Simulation summary

## cristobalite-like GeSe2 [I-42d], at 300 K
r2SCAN+rVV10 results
lattice thermal conductivity (k$_L$): 3.6 W/m-K
lattice thermal conductivity κ$_l$ in the absence of isotopic disorder: 3.7 W/m-K
κ$_{ph}$ with boundary scattering for 100 nm grains: 2.6 W/m-K
phononic thermal diffusivity: 2.5 mm²/s
constant-volume heat capacity: 1.44 MJ/(m³ K)
heat-capacity-weighted relative anharmonic linewidth (% of phonon frequency): 0.89

## fcc cobalt metal, absolute temperature 600 K
r2SCAN results
remark: metallic, and in good metals electrons carry most of the heat; by PBEsol, their part is 350 W/(m K) at 300 K; the lattice part leaves out scattering by electrons, so may be too high
lattice thermal conductivity (k$_L$): 22 W/m-K
lattice thermal conductivity κ$_l$ in the absence of isotopic disorder: 22 W/m-K
κ$_{ph}$ with boundary scattering for 100 nm grains: 19 W/m-K
phononic thermal diffusivity: 5.9 mm²/s
constant-volume heat capacity: 3.74 MJ/(m³ K)
heat-capacity-weighted relative anharmonic linewidth (% of phonon frequency): 1.4

## tetragonal CrSnIrO$_6$ [P4$_2$nm], absolute temperature 300 K
r2SCAN+U results
a-axis lattice thermal conductivity: 30 W/m-K
κ$_{lat}$ (b axis): 30 W/m-K
lattice thermal conductivity κ$_l$ in the c direction: 38 W/m-K

## Mn2Pt2O7 [Fd-3m], at 300 K
r2SCAN+U results
remark: metallic, and in good metals electrons carry most of the heat; the lattice part leaves out scattering by electrons, so may be too high
lattice thermal conductivity (k$_L$): 7.9 W/m-K
lattice thermal conductivity κ$_l$ in the absence of isotopic disorder: 7.9 W/m-K
κ$_{ph}$ with boundary scattering for 100 nm grains: 5.2 W/m-K
phononic thermal diffusivity: 2.7 mm²/s
constant-volume heat capacity: 2.92 MJ/(m³ K)
heat-capacity-weighted relative anharmonic linewidth (% of phonon frequency): 2.6